DFT results

[RPBE + transition-state theory with r2SCAN vibrations] tetragonal ditantalum silicide [#140], point defect Ta_i (remark: the same calculation in r2SCAN missed its lab check on diffusion in compounds; its lowest form is Ta on Si's site plus Si interstitial): log10 of the defect's own diffusion coefficient in cm²/s at 300 °C (along c) = -16.1
[RPBE + transition-state theory with r2SCAN vibrations] Si adatom on the Pd-terminated (10-11) surface of Fe2P-type Pd2Si, ideal cut, lowest-energy termination (remark: the same calculation in r2SCAN missed its lab check on pure metals' adatoms; the vibrations may not be converged with the k-points; the crystal distorts easily, so it may depend on the cell; may be far off, as the crystal is nearly unstable; the path runs obliquely to this direction): log10 of the defect's own diffusion coefficient in cm²/s at 300 °C (along [010]) = -7.7, log10 of the surface mass-transport diffusivity δD in cm³/s at 100 °C (along [010], stoichiometric crystal) = -30.0, log10 of the surface mass-transport diffusivity δD in cm³/s at 300 °C (along [010], stoichiometric crystal) = -23.2, log10 of the surface mass-transport diffusivity δD in cm³/s at 400 °C (along [010], stoichiometric crystal) = -21.4
[RPBE + transition-state theory with r2SCAN vibrations] single vacancy at the (311) surface of face-centered cubic aluminum, ideal cut (remark: the same calculation in r2SCAN missed its lab check on pure metals' adatoms): log10 of the defect's own diffusion coefficient in cm²/s at 300 °C (along [0-11]) = -6.6, log10 of the surface mass-transport diffusivity δD in cm³/s at 100 °C (along [0-11]) = -19.6, log10 of the surface mass-transport diffusivity δD in cm³/s at 300 °C (along [0-11]) = -16.2, log10 of the surface mass-transport diffusivity δD in cm³/s at 400 °C (along [0-11]) = -15.3
[PBEsol + transition-state theory with r2SCAN vibrations] ScSi [Cmcm], Sc vacancy (remark: the same calculation in r2SCAN missed its lab check on diffusion in compounds): log10 of the defect's own diffusion coefficient in cm²/s at 300 °C (along a) = -21.0
[PBEsol + transition-state theory with r2SCAN vibrations] Si_ad on Nb/Si-terminated C40-NbSi2(11-20), ideal cut, lowest-energy termination (remark: the same calculation in r2SCAN missed its lab check on pure metals' adatoms; this ideal face wouldn't be stable in equilibrium): log10 of the defect's own diffusion coefficient in cm²/s at 300 °C (along [001]) = -14.4
[RPBE + transition-state theory with r2SCAN vibrations] orthorhombic Cu3Al [#59], point defect Vac_Al, with the a axis shorter than b (remark: the same calculation in r2SCAN missed its lab check on diffusion in compounds; its lowest form is Cu vacancy plus Cu on Al's site): log10 of the defect's own diffusion coefficient in cm²/s at 300 °C (along b) = -10.7
[r2SCAN + transition-state theory with r2SCAN vibrations] LuSi [Cmcm], Lu on Si's site paired with one Si vacancy (remark: this method missed its lab check on diffusion in compounds; a lower path may exist): log10 of the defect's own diffusion coefficient in cm²/s at 300 °C (along b) = -35.9
[PBEsol + transition-state theory with r2SCAN vibrations] cubic OsAl [#221], point defect Vac_Al (remark: the same calculation in r2SCAN missed its lab check on diffusion in compounds; its lowest form is Os vacancy plus Os on Al's site): log10 of the defect's own diffusion coefficient in cm²/s at 300 °C = -29.1
[r2SCAN + transition-state theory with r2SCAN vibrations] single Ru vacancy at the mixed Ru/Si-terminated RuSi(110) surface (CsCl type), ideal cut (remark: this method missed its lab check on pure metals' adatoms): log10 of the defect's own diffusion coefficient in cm²/s at 300 °C (along [001]) = -20.9, log10 of the surface mass-transport diffusivity δD in cm³/s at 100 °C (along [001], stoichiometric crystal) = -41.2, log10 of the surface mass-transport diffusivity δD in cm³/s at 300 °C (along [001], stoichiometric crystal) = -30.6, log10 of the surface mass-transport diffusivity δD in cm³/s at 400 °C (along [001], stoichiometric crystal) = -27.7
[r2SCAN + transition-state theory with r2SCAN vibrations] Hf2Si [I4/mcm], Hf vacancy (remark: this method missed its lab check on diffusion in compounds): log10 of the defect's own diffusion coefficient in cm²/s at 300 °C (in the basal plane) = -18.9
[r2SCAN + transition-state theory with r2SCAN vibrations] Al2Ti [Cmmm], Al vacancy, with the a axis shorter than b (remark: this method missed its lab check on diffusion in compounds): log10 of the defect's own diffusion coefficient in cm²/s at 300 °C (along c) = -11.8
[r2SCAN + transition-state theory with r2SCAN vibrations] Si adatom on Mo/Si-terminated A15 Mo3Si(211), ideal cut, lowest-energy termination (remark: this method missed its lab check on pure metals' adatoms; this ideal face wouldn't be stable in equilibrium): log10 of the defect's own diffusion coefficient in cm²/s at 300 °C (across [01-1]) = -10.9